Q: What does r2SCAN give for KTlLa4O4Te3 (I4mm)?
A: The formation energy is -2.69 eV/atom.

Task: estimate the r2SCAN0 result for AlScLu<sub>2</sub>O<sub>6</sub> (P2<sub>1</sub>/c).
Answer: formation energy -3.77 eV/atom